Computed values

r²SCAN, from the Fermi surface predicts that A15 Nb3Pt has a direction-averaged plasma frequency of 2.72 eV.
DFT-r2SCAN gives trigonal MgZn4S5 [P3m1, No. 156] a calculated Kane energy at the minimum direct band gap of 4.77 eV.
DFT-r2SCAN predicts that triclinic Hf7ZrO16 [P1, No. 1] has a total magnetic moment per atom of 0.0 μB/atom.
PBEsol, at 300 K with vibrations gives tetragonal NaGaTe2 [I4/mcm, No. 140] a vibrationally corrected PBEsol equilibrium volume at 300 K of 28.42 Å³/atom.